Compound & Case & Theory & Remark & Result \\
\hline
interstitial O near the interface of a-SiO$_2$ on a-InGaZnO$_4$ (interface model 2) & 5.2 Å into the amorphous InGaZnO4 from interface 2, bonded to 1 O at charge +2, bonded to 1 Si + 2 Zn at charge -2 & HSE06 hybrid DFT & one site in one model; the defect moves or rebonds away from this site & total spin magnetization in charge state 0 0.00 Bohr magnetons; length of the shortest bond formed by the O atom, with Ga, charge state 0 1.904 angstrom; intrinsic atomic orbital (IAO) partial charge of O in charge state 0 -0.99 e \\
N vacancy with added OH near the Si$_3$N$_4$/Si(001) interface & 0.1 Å into the Si from interface 1 & HSE06 hybrid DFT & one site in one model; the passivant doesn't stay bonded at the defect & total spin magnetization in charge state 0 0.00 Bohr magnetons \\
Al vacancy in the near-interface region of Si$_3$N$_4$ on polar-face Al$_{0.25}$Ga$_{0.75}$N & 5.8 Å into the Al0.25Ga0.75N from interface 1, the metal face, (0001), of Al0.25Ga0.75N against Si3N4, at a site bonded to 4 N & HSE06 hybrid DFT & one site in one model & total spin magnetization in charge state 0 3 Bohr magnetons; minimum N–N distance across the vacancy (q = 0) 3.40 angstrom; largest atomic Hirshfeld spin population, on N, charge state 0 0.62 Bohr magnetons \\
substitutional Hf on an Ga site near the amorphous HfO$_2$/amorphous InGa$_3$Zn$_2$O$_8$ interface & 1.4 Å into the amorphous InGa3Zn2O8 from interface 1, at a site bonded to 5 O & HSE06 hybrid DFT & one site in one model & total spin magnetization in charge state +1 0.00 Bohr magnetons; length of the shortest bond formed by the Hf atom, with O, charge state +1 1.979 angstrom; intrinsic atomic orbital (IAO) partial charge of Hf in charge state +1 1.51 e \\
Si dangling bond (backed by three O) with added Cl near the interface of SiO2 on Si0.5Ge0.5(001) strained to Si & 3.2 Å into the amorphous SiO2 from interface 2 & HSE06 hybrid DFT & one site in one model & total spin magnetization in charge state 0 0.00 Bohr magnetons; length of the shortest bond formed by the Cl atom, with Si, charge state 0 2.030 angstrom; intrinsic atomic orbital (IAO) partial charge of Cl in charge state 0 -0.31 e \\
single Si vacancy in the near-interface region of HfSiO$_4$ on (001)-oriented Si & 8.6 Å into the Si from interface 1, the upper (001) face of Si against HfSiO4, at a site bonded to 4 Si & HSE06 hybrid DFT & one site in one model; the defect moves or rebonds away from this site & total spin magnetization in charge state -1 1 Bohr magnetons; minimum Si–Si distance across the vacancy (q = -1) 2.42 angstrom; largest atomic Hirshfeld spin population, on Si, charge state -1 0.45 Bohr magnetons \\
N on Si's site with added H near the interface of SiO2 on Si(001) (model 3) & 0.8 Å into the amorphous SiO2 from interface 1 & HSE06 hybrid DFT & one site in one model & total spin magnetization in charge state 0 0.00 Bohr magnetons \\
one O2 molecule on free-standing monolayer 1H-MoS2 with a hole of one ring (three Mo and three S columns) & dissociated and chemisorbed & rev-vdW-DF2 on r²SCAN+rVV10 geometries & one such state, which may not be the lowest & total magnetic moment 2 Bohr magnetons \\